DFT results

Si dangling bond (backed by three N) near the interface of SiO2 on Si3N4, 6.8 Å into the amorphous Si3N4 from interface 1 by HSE06 (remark: one site in one model; the glass itself may hold the carrier; a lower state of another sort isn't counted; this method missed its lab check) -> E(+1/-1) − E_V, with E_V of amorphous Si3N4 3.46 eV, separation between the amorphous Si3N4 conduction-band edge and the +1/-1 trap level, E_C − E_t 0.98 eV, E(+1/-1) − E_V, with E_V of amorphous SiO2 5.87 eV, separation between the amorphous SiO2 conduction-band edge and the +1/-1 trap level, E_C − E_t 1.60 eV